Q: What does optB88-vdW//rev-vdW-DF2 give for the reaction of adsorbed MoO2I2 with adsorbed B to give adsorbed MoO2I and adsorbed BI on Mo(110) pre-covered with 23.2 B atoms per nm² (1.12 nm² cell) (remark: the same calculation in rev-vdW-DF2 missed its lab check on clean surfaces' barriers; the path may rise further; only an estimate, as no saddle converged)?
A: The activation barrier with respect to the separately adsorbed reactants is 0.73 eV.